{"compound": "second transition state in the aqueous cleavage of the Si-Si bond of Si(SiH3)2F-SiH3 (a cluster model of silicon) by HF", "system": "3 further explicit waters, etchant at 1 mol/L, associative path; at this point: Si-Si breaks and H transfer", "method": "ωB97M-V/SMD//B3LYP-D4", "remark": "the vibrations don't confirm a saddle", "bond order (Wiberg) of the Si–Si linkage to the departing fragment": 0.20, "charge of the central Si in Knizia's intrinsic atomic orbital scheme [e]": 1.08, "IAO charge on the leaving Si [e]": -0.19}
{"compound": "the first intermediate in the aqueous cleavage of the Si-Si bond of SiF-Si under the dimer of a nine-atom cage cut from Si(100) and capped with H (a cluster model of silicon) by OH⁻", "system": "3 further explicit waters, etchant at 1 mol/L, associative path; at this point: adduct", "method": "ωB97M-V/SMD//B3LYP-D4", "bond order (Wiberg) of the Si–Si linkage to the departing fragment": 0.78, "charge of the central Si in Knizia's intrinsic atomic orbital scheme [e]": 0.81, "IAO charge on the leaving Si [e]": 0.05, "Wiberg bond index of the newly formed Si–O bond": 0.67}
{"compound": "the first transition state in the aqueous cleavage of the Si-Si bond of SiH2(OH)-Si(OH)3 (a cluster model of silicon) by F⁻", "system": "3 further explicit waters, etchant at 1 mol/L, associative path; at this point: Si-F forms", "method": "ωB97M-V/SMD//B3LYP-D4", "remark": "the vibrations don't confirm a saddle", "bond order (Wiberg) of the Si–Si linkage to the departing fragment": 0.85, "charge of the central Si in Knizia's intrinsic atomic orbital scheme [e]": 0.74, "IAO charge on the leaving Si [e]": 1.53, "Wiberg bond index (WBI) for the incipient Si–F bond": 0.04}
{"compound": "second intermediate in the aqueous cleavage of the Si-Si bond of SiH2(SiH3)-SiH3 (a cluster model of silicon) by NH2O⁻", "system": "3 further explicit waters, etchant at 1 mol/L, associative path; at this point: with the bond broken and a new group on the center", "method": "ωB97M-V/SMD//B3LYP-D4", "bond order (Wiberg) of the Si–Si linkage to the departing fragment": 0.04, "charge of the central Si in Knizia's intrinsic atomic orbital scheme [e]": 0.81, "IAO charge on the leaving Si [e]": -0.28, "Wiberg bond index of the newly formed Si–O bond": 0.67}
{"compound": "the second transition state in the aqueous oxidation of the Si-Si bond of SiH2(OH)-SiH2F (a cluster model of silicon) by peracetic acid", "system": "3 further explicit waters, etchant at 1 mol/L, multistep oxidation; at this point: Si-O forms, Si-Si breaks and O-O breaks", "method": "ωB97M-V/SMD//B3LYP-D4", "bond order (Wiberg) of the Si–Si linkage to the departing fragment": 0.72, "charge of the central Si in Knizia's intrinsic atomic orbital scheme [e]": 0.81, "IAO charge on the leaving Si [e]": 0.99, "Wiberg bond index (WBI) for the incipient Si–O bond": 0.18}
{"compound": "second transition state in the aqueous oxidation of the Si-Si bond of SiH2-Si on an edge of a ten-atom cage cut from silicon and capped with H, as on a (100) face (a cluster model of silicon) by HO2⁻", "system": "3 further explicit waters, etchant at 1 mol/L, multistep oxidation; at this point: Si-O forms, Si-Si breaks and O-O breaks", "method": "ωB97M-V/SMD//B3LYP-D4", "bond order (Wiberg) of the Si–Si linkage to the departing fragment": 0.60, "charge of the central Si in Knizia's intrinsic atomic orbital scheme [e]": 0.62, "IAO charge on the leaving Si [e]": -0.06}
{"compound": "second transition state in the aqueous oxidation of the Si-Si bond of Si(OH)3-SiH3 (a cluster model of silicon) by peracetic acid with HF", "system": "3 further explicit waters, etchant at 1 mol/L, its parts already together, multistep oxidation; at this point: Si-O forms, Si-Si breaks, O-O breaks and H transfer", "method": "ωB97M-V/SMD//B3LYP-D4", "bond order (Wiberg) of the Si–Si linkage to the departing fragment": 0.72, "charge of the central Si in Knizia's intrinsic atomic orbital scheme [e]": 1.59, "IAO charge on the leaving Si [e]": 0.28}
{"compound": "the first transition state in the aqueous oxidation of the Si-Si bond of SiHF-Si on an edge of a ten-atom cage cut from silicon and capped with H, as on a (100) face (a cluster model of silicon) by H2O2", "system": "3 further explicit waters, etchant at 1 mol/L, multistep oxidation; at this point: Si-O forms and H transfer", "method": "ωB97M-V/SMD//B3LYP-D4", "bond order (Wiberg) of the Si–Si linkage to the departing fragment": 0.92, "charge of the central Si in Knizia's intrinsic atomic orbital scheme [e]": 0.80, "IAO charge on the leaving Si [e]": -0.01, "Wiberg bond index (WBI) for the incipient Si–O bond": 0.35}